Computed values

Calculations on KGaGeSeS3 [P1, No. 1] with optB88-vdW yield a ΔE_mix vs. I-4 KGaGeS4 and I-4 KGaGeSe4 of 2.880 meV atom⁻¹.